Calculated properties

Compound; Space group; Case; Theory; Calculated band gap [eV]
Ca2SeTe3Zn2; #8; -; HSE06; 1.78
CMg2; #225; (110) plane strained biaxially by +2.25%, remaining dimensions unchanged; r²SCAN; 1.03